Computed values

According to the study of adsorption in HSE06 (starting from r²SCAN's structures), the (001) surface of Sc2Pt (space group Pnma) has a HSE06 adsorption energy of CO of -2.82 eV.